First-principles data

| crystal | system | method | remark | maximum depth d_max of Xe below the topmost host atom (negative above it) [Å] | smallest projectile–H internuclear distance during the collision [Å] | smallest projectile–Si internuclear distance during the collision [Å] | maximum recoil energy Er,max of Si slab atoms [eV] | maximum recoil energy Er,max of H slab atoms [eV] |
|---|---|---|---|---|---|---|---|---|
| H-terminated Si(100)-(2×1) (one H per dimer atom) | one impact of a neutral 25 eV Xe atom, incident along the surface normal, on a trajectory passing 1.92 Å from the Si atom 1.2 Å below the top and 0.14 Å from the Si atom 2.5 Å below the top, substrate at 0 K | r2SCAN molecular dynamics | one trajectory, not a mean | 3.92 | 2.89 | 2.12 | 5.60 | 0.04 |